| Formula | Case | Functional | Remark | ¹⁷O C_Q [MHz] |
|---|---|---|---|---|
| a-InGaZnO₄ at a low density of 5.24 g/cm³ | O atom (bonded to 1 In, 1 Ga and 1 Zn; 3.65 Å from the defect) at an O vacancy (charge 0; the missing O was bonded to 2 In and 2 Zn; nearest metals In at 2.1 Å, In at 2.1 Å, Zn at 2.5 Å, Zn at 2.6 Å and Ga at 3.7 Å) | LAK on r²SCAN geometries | such values missed their lab check; a learned potential made the glass; includes a lasting rearrangement of the glass | 4.53 |